{"formula": "ZrSi2N4", "sg": "Cc", "xc": "DFT-r2SCAN", "density [g/cm³]": 4.01, "energy above competing phases [meV/atom]": 129, "cohesive energy [eV/atom]": 6.21}
{"formula": "SrTiCu", "sg": "Imma", "xc": "DFT-r2SCAN", "formation energy [eV/atom]": 0.34}
{"formula": "CaLuAgTe3", "sg": "R3m", "xc": "r²SCAN+rVV10", "bulk modulus [GPa]": 47}
{"formula": "Cu2TaO3", "sg": "P2/c", "xc": "DFT-r2SCAN", "formation energy [eV/atom]": -1.87}
{"formula": "Cr2SnO5", "sg": "C2/c", "xc": "r²SCAN+U+rVV10", "formation energy [eV/atom]": -2.22}
{"formula": "Na3FeSc2Ir2O9", "sg": "R3m", "xc": "DFT-r2SCAN", "magnetic moment [μB/atom]": 0.00}
{"formula": "vanadium dioxide", "sg": "P42nm", "xc": "DFT-r2SCAN", "formation energy [eV/atom]": -2.63, "measured": "V2O4 (α, P21/c): formation enthalpy -341.1 kcal/mol, or -2.465 eV/atom (298 K)"}
{"formula": "Mo6AgC", "sg": "I4mm", "xc": "DFT-r2SCAN", "volume [Å³/atom]": 14.9}
{"formula": "ThFe2AlC", "sg": "Cmcm", "case": "double counting: fixed, bands: pbesol, kelvin: 600", "xc": "PBEsol+DMFT at 600 K with a fixed double counting", "magnetic ions' share of the states at the poorer edge of the gap by DMFT, taken as 0 if there is no gap or a wide band sets it [%]": 0.00}
{"formula": "La4CuO7", "sg": "C2/m", "xc": "DFT-HSE06", "computed band gap [eV]": 3.26}
{"formula": "MgBeS2", "sg": "Pna21", "xc": "r²SCANh", "volume [Å³/atom]": 18.1}
{"formula": "Ni3ZrO5", "sg": "Cm", "xc": "r²SCAN+U", "formation energy [eV/atom]": -1.98}
{"formula": "(0001)-oriented Cs3Eu2Cl9 surface", "sg": "P-3m1", "xc": "r²SCAN+rVV10", "ionization potential [eV]": 6.88}
{"formula": "TiRuO4", "sg": "I41md", "xc": "DFT-r2SCAN", "shear modulus [GPa]": 99, "Young's modulus [GPa]": 263}
{"formula": "BaMgPb", "sg": "P4/nmm", "case": "start: HSE06", "xc": "G₀W₀@HSE06 with spin-orbit coupling", "margin of the class by G0W0 [eV]": 0.04, "inversion energy by G0W0 (negative if inverted) [eV]": -0.04, "lasting inversion energy by G0W0 [eV]": -0.04}
{"formula": "Ni7IrTa4Te8", "sg": "Cm", "xc": "DFT-r2SCAN", "magnetic moment [μB/atom]": 0.00}
{"formula": "Zn2Sb2O7", "sg": "Fd-3m", "case": "spin-unpolarized", "xc": "DFT-r2SCAN", "density [g/cm³]": 6.34, "cohesive energy [eV/atom]": 4.01}
{"formula": "Mn2PtAl", "sg": "Pmmn", "xc": "DFT-r2SCAN", "volume [Å³/atom]": 14.4}
{"formula": "HgBF4", "sg": "R-3m", "xc": "rev-vdW-DF2", "density [g/cm³]": 5.03, "energy above competing phases [meV/atom]": 23}
{"formula": "ordered Hf0.5Ti0.5C", "sg": "R-3m", "xc": "DFT-r2SCAN", "computed band gap [eV]": 0.00}
{"formula": "VPd5", "sg": "I41/amd", "case": "double counting: fixed, bands: pbesol, kelvin: 600", "xc": "PBEsol+DMFT at 600 K with a fixed double counting", "magnetic ions' share of the states at the poorer edge of the gap by DMFT, taken as 0 if there is no gap or a wide band sets it [%]": 0.00}
{"formula": "MnSnS2", "sg": "Pmn21", "xc": "r²SCAN+rVV10", "formation energy [eV/atom]": -0.79}
{"formula": "ScHf3N5", "sg": "Cmcm", "xc": "DFT-r2SCAN", "formation energy [eV/atom]": -1.92}
{"formula": "Pd8Pb", "sg": "I4/mmm", "xc": "DFT-r2SCAN", "shear modulus [GPa]": 37, "Young's modulus [GPa]": 104}
{"formula": "Ta3V", "sg": "R-3m", "xc": "DFT-r2SCAN", "computed band gap [eV]": 0.00}
{"formula": "Mn4Pt2Cu2N", "sg": "P4/mmm", "xc": "DFT-r2SCAN", "formation energy [eV/atom]": -0.49}
{"formula": "MgSO3·5H2O", "sg": "P1", "xc": "r²SCAN+rVV10", "formation energy [eV/atom]": -1.32}
{"formula": "Sr2RuO5", "sg": "C2/m", "xc": "DFT-r2SCAN", "magnetic moment [μB/atom]": 0.00}
{"formula": "NaCa6Ni3O12", "sg": "R32", "xc": "DFT-r2SCAN", "magnetic moment [μB/atom]": 0.00}
{"formula": "Li2NiRh5B2", "sg": "P4/mbm", "xc": "DFT-r2SCAN", "density [g/cm³]": 8.44, "energy above competing phases [meV/atom]": 55, "cohesive energy [eV/atom]": 5.06, "states at Fermi level [per eV per atom]": 0.56}
{"formula": "La3TiO6", "sg": "P-1", "xc": "r²SCAN+U", "formation energy [eV/atom]": -3.60}
{"formula": "AuSbO", "sg": "Imma", "xc": "r²SCAN+rVV10", "magnetic moment [μB/atom]": 0.00}